Simulation summary

A Ga atom (neighbours O at 1.78, 1.80 and 1.80 Å; nearest metal Zn at 2.99 Å; 2.55 Å from the defect) at an O vacancy (charge +2; the missing O was bonded to 3 Ga and 1 Zn; nearest metals Ga at 2.4 Å, Ga at 2.4 Å, Ga at 2.5 Å, Zn at 2.7 Å and Zn at 3.0 Å) in amorphous gallium zinc oxide with an atomic Ga:Zn ratio of 2:1 was studied in HSE06 ΔSCF on r2SCAN geometries (remark: not checked against measurements; a learned potential made the glass; includes a lasting rearrangement of the glass; without the cell's charged background, about 0.2 eV higher per unit of positive charge), where its Ga 2p binding energy relative to the average for gallium in the defect-free film equals 1.23 eV.
Within DFT-HSE06, a Zr dopant on a Hf site paired with a Zr dopant on a Hf site in ferroelectric orthorhombic hafnium oxide (charge -1, spin 1/2, about C1 symmetry, nucleus: Zr with 7 O at 2.08 to 2.27 Å, part of the defect and with the most spin) (remark: not checked against measurements; the electron may be partly the host's own) is found to have a quadrupolar coupling constant of ⁹¹Zr of 26.6 MHz and a nuclear quadrupole coupling asymmetry η of 0.35.
Within r2SCAN molecular dynamics, the recoil ejection of O from the surface of reconstructed amorphous Al2O3 with F (single recoil event of 12.66 eV, O knocked outward at 0° to the surface normal, starting 1.41 Å below the highest atom, 3 O-Al bonds to the substrate, 1.11 nm² supercell at 0 K) (remark: a learned potential made the glass) is found to have an increase in potential energy at t = 4.42 fs of 1.16 eV, an increase in potential energy at t = 9.28 fs of 4.25 eV, an increase in potential energy at t = 14.21 fs of 7.10 eV, an increase in potential energy at t = 22.33 fs of 9.13 eV, an increase in potential energy at t = 32.73 fs of 9.94 eV and an increase in potential energy at t = 44.97 fs of 10.73 eV.
Within r2SCAN+rVV10, a shorted capacitor of polar (Pca21) Hf0.5Zr0.5O2 (111) between Ir(111) electrodes (6 cation planes thick, ordered alloy, fcc Ir strained to fit the film, abrupt single-domain model, polarization counted from cubic fluorite, with 1/2 O added and 1/2 H added for each outermost cation at its top interface, polarized toward the top interface, at the interface that the polarization points toward) (remark: not checked against measurements; the film reconstructed here) is found to have a distance along the interface normal from the film's last cations to the 1st electrode layer of 3.21 angstrom, a buckling of the first electrode layer of 0.18 angstrom, a net Bader charge on the half of the electrode adjacent to the interface of 1.70 e/nm², a ⟨q_Bader⟩ of the film's outermost H atoms of 0.20 e, a ⟨q_Bader⟩ of the film's outermost O atoms of -1.22 e and a maximum vertical offset Δz of the film's H from its outermost cations (positive toward the electrode) of 1.70 angstrom.